bare monoclinic HfO2(001), ordered monolayer of the phosphonic acid C11H25O3P (R-PO(OH)2 → RPO3H* + H*, R = undecyl, H* on a surface anion), 3.79 molecules per nm², 1 per cell by optB88-vdW on rev-vdW-DF2 geometries (remark: this kind of calculation missed its lab check; such changes were mostly too negative; includes a rearrangement of the surface) => Φ<sub>coated</sub> − Φ<sub>uncoated</sub> (step in E<sub>vac</sub> at zero band bending) -1.50 eV
the reaction Al(CH3)Cl2* → Al(CH3)Cl* + Cl* on Mo(111) by r2SCAN+rVV10//rev-vdW-DF2 (remark: this method puts whole depositions too far uphill) => ΔE<sub>r</sub> (each adsorbed species calculated separately) -0.17 eV
SiH<sub>2</sub>Cl<sub>2</sub> on TiN(111) with θ(O) = 1 ML in the next N lattice positions and θ(H) = 1/3 ML on top of the O, non-dissociative adsorption, θ = 1.08 nm⁻² by vdW-DF2 (remark: not checked against measurements; an idealized termination) => electronic adsorption energy ΔE<sub>ads</sub>, exothermic negative -0.45 eV
reaction Ru(tmm)(CO)3* → Ru(CH2C(CH)CH2)(CO)3* + H* on Ru(0001) precovered with 3.1 tmm per nm², 1.59 nm² cell, tmm: trimethylenemethane by harmonic transition-state theory on RPBE//rev-vdW-DF2 (remark: may be too fast, as any rise to the separated fragments isn't counted; the reactant is unbound in this method, so this means little) => log10 of the rate constant of the forward reaction in s⁻¹ at 200 °C -25.0, log10 of the rate constant of the forward reaction in s⁻¹ at 300 °C -18.8, log10 of the rate constant of the forward reaction in s⁻¹ at 400 °C -14.5
CuAl<sub>2</sub> in I4/mcm, No. 140, pair of substitutional titanium (replacing aluminum) and interstitial fluorine atoms, θ phase structure, 96-site supercell, 1.90 Å apart, sharing no host neighbours, F beside 1 Al by DFT (r2SCAN) => change in relaxation volume upon pair formation 3.0 Å3, largest displacement among the host lattice atoms 0.62 Å, minimum Ti-Cu distance 2.55 Å, Ti off-site displacement 0.33 Å, minimum F-Al distance 1.75 Å
F<sub>2</sub> on suspended monolayer hexagonal BN, non-dissociative adsorption, θ = 0.74 nm⁻² by ωB97M-V//r2SCAN+rVV10 (remark: not checked against measurements; at best metastable, as a reacted form is lower in r2SCAN+rVV10) => electronic adsorption energy ΔE<sub>ads</sub>, exothermic negative 0.17 eV
amorphous SiO<sub>2</sub> surface with Si-CH<sub>3</sub> species at an areal density of 4.1 nm⁻², Al atom (bonded to O and 2 C, and to O of the surface) of intact adsorbed AlMe2(OiPr), coverage = 0.69/nm2 by PBEsol ΔSCF on r2SCAN+rVV10 geometries (remark: its lab check passed, but had no case like this; one small patch, and a learned potential made the glass; its calibration, in a metal, may not carry over) => Al 2p3/2 binding energy (referenced to the vacuum level of the adsorbate-free surface, calibrated to one measured line) 78.38 eV
ZrO<sub>2</sub> in the tetragonal P42/nmc phase with 12.5% yttrium and 12.5% niobium substitution on the cation sublattice, zero stress, one Zr<sub>24</sub>Y<sub>4</sub>Nb<sub>4</sub>O<sub>64</sub> special quasirandom structure (SQS) by DFT (PBEsol) (remark: not checked against measurements) => direction-averaged optical permittivity 5.55
H-terminated Si(100)-(2×1) (one H per dimer atom), band of the C-H stretch of CH2 bonded to C and N (the higher in wavenumber of 2 such; 2 modes per cell) at the reacting site after the step Si-H* + Hf(NEtMe)4 → Si-Hf(NEtMe)3* + HNEtMe, lateral cell size 1.2 nm² by rev-vdW-DF2 (remark: the product may have lower forms) => avg. bond length (stretching bonds) 1.104 Å
amorphous mixed oxide of indium, gallium and zinc in the atomic proportions 5:1:6, In atom (bonded to 5 O at 2.04 to 2.30 Å), pristine, quenched model 4 by LAK on r2SCAN geometries (remark: such values missed their lab check, which had only other elements; a learned potential made the glass; the sign means little, as η is near 1) => C_Q (e²qQ/h) of ¹¹⁵In -159 MHz
the reaction cyclo[C(CH2CH3)(SiCl)CHCHCHCH]* → cyclo[C(CH2CH3)(Si)CHCHCHCH]* + Cl* on Ru/Si-terminated CsCl-type RuSi(110) by r2SCAN+rVV10//rev-vdW-DF2 (remark: not checked against measurements) => ΔE<sub>r</sub> (each adsorbed species calculated separately) 0.77 eV
3-atom silver cluster supported on hydroxylated α-Al<sub>2</sub>O<sub>3</sub>(0001) bearing 15.3 bridging OH per square nanometre, most stable three-dimensional or standing geometry by r2SCAN+rVV10 => closest Ag···Ag contact within the cluster 2.57 Å, shortest adsorbate–O(surface) distance 2.20 Å, net Bader charge of the cluster -0.03 e, cluster net spin magnetic moment from Hirshfeld analysis 0.8 μ_B, cluster–substrate binding energy excluding the relaxation of the detached cluster (positive = bound) 1.46 eV
AlN(10-10)-supported Ru_3 cluster (bare support), most favorable lying-down configuration by r2SCAN+rVV10 (remark: the flat form isn't level) => closest Ru···Ru contact within the cluster 2.30 Å, shortest adsorbate–N(surface) distance 2.12 Å, net Bader charge of the cluster -0.34 e, cluster net spin magnetic moment from Hirshfeld analysis 5.9 μ_B, cluster–substrate binding energy excluding the relaxation of the detached cluster (positive = bound) 5.90 eV
sinoite (Si<sub>2</sub>N<sub>2</sub>O), Cu-on-Si substitution, charge 0, spin 3/2, about C1 symmetry, nucleus: Si with 1 O at 1.62 Å and 3 N at 1.71 to 1.73 Å, 3.16 Å from the atom with the most spin by DD-PBE0 on HSE06 geometries => N↑ − N↓ in the atom's Voronoi cell 0.001 electrons
TiO<sub>2</sub> rutile with mixed substitutional and interstitial Mg doping (1 Ti-site Mg and 1 Mg_i per 8 f.u.), most stable of the configurations tested, unstressed P1 structure, axes as in ideal rutile with a ≤ b by DFT (LDA) (remark: the same calculation in PBEsol on the r2SCAN+rVV10 structure missed its lab check) => electronic contribution to the permittivity along a 5.33, ion-clamped dielectric constant along b 5.19, ε^∞_cc 6.27
an As dangling bond (backed by two Ga and one Al) near the interface of Al2O3 on As-terminated GaAs(001), 1.0 Å into the GaAs from interface 2, the lower As-terminated (001) face of GaAs against Al2O3, total charge 0, reaction: As-H → bare As + H in a nearby bond by RPBE + transition-state theory with a kT/h prefactor (remark: one path at one site in one model; the bonds that change differ from those named; not checked against measurements) => log10(k<sub>forward</sub> [s⁻¹]), ZPE included, at 125 °C -5.7, log10(k<sub>forward</sub> [s⁻¹]), ZPE included, at 400 °C 2.1